First-principles data

formula & space group & theory & result \\
\hline
La5Mg4Sn & P4/mmm & r2SCAN & states at Fermi level with spin-orbit coupling 0.86 per eV per atom \\
C18H26MgN8O10S2 & P-1 & r2SCAN+rVV10 shifted to the HSE06 gap & refractive index at 589 nm (at 46° from c) 1.53; refractive index at 589 nm (at 43° from b) 1.83; refractive index at 589 nm (at 50° from c) 1.88 \\